First-principles data

compound & space group & case & functional & result & measured \\
\hline
cubic IrMn$_3$ & Pm$\bar{3}$m & (111) surface plane, d$_{slab}$ = 8.2 Å & HISS & calculated electronic band gap 0.00 eV & bulk IrMn3 (L12 (AuCu3 type), Pm-3m): band gap = 0 eV (metallic, no gap) \\
trigonal CN$_2$NbTa$_2$ & P3m1 & - & vdW-DF3-opt1 & average DOS within approximately ±0.2 eV of the Fermi level 0.416 states/eV per atom & - \\